Calculated properties

| crystal | symmetry | system | theory | defect formation enthalpy ΔH_f [eV] |
|---|---|---|---|---|
| Pd₆Sr₂BSi | C2/m, no. 12 | neutral oxygen interstitial (Oᵢ), 30 atoms per supercell, pure elements as reference | DFT (r2SCAN) | -2.29 |